{"compound": "substitutional nitrogen (N_O) near the interface in an amorphous SiO₂-on-InGaZnO₄ stack, both layers amorphous", "system": "5.5 Å into the amorphous SiO2 from interface 1, at a site bonded to 2 Si", "method": "HSE06", "remark": "one site in one model; a metastable level; not converged with the cell's size; this method missed its lab check; includes rebonding", "optical (vertical) transition level ε_opt(+2→+1) with respect to the valence band maximum of amorphous InGaZnO₄ [eV]": 3.40, "energy gained by relaxing the defect in charge state +1 from the geometry of charge state +2 [eV]": 1.80, "offset ΔQ of the potential energy minima in the configuration coordinate diagram, +2/+1 [amu^½ Å]": 9.1}
{"compound": "substitutional indium (In_Hf) near the interface in an amorphous HfO₂-on-InGaZnO₄ stack, both layers amorphous", "system": "1.5 Å into the amorphous HfO2 from interface 1, at a site bonded to 6 O", "method": "HSE06", "remark": "one site in one model; a metastable level; this method missed its lab check; includes rebonding", "optical (vertical) transition level ε_opt(0→-1) with respect to the valence band maximum of amorphous InGaZnO₄ [eV]": 2.45, "energy gained by relaxing the defect in charge state -1 from the geometry of charge state 0 [eV]": 1.53, "offset ΔQ of the potential energy minima in the configuration coordinate diagram, 0/-1 [amu^½ Å]": 10.6}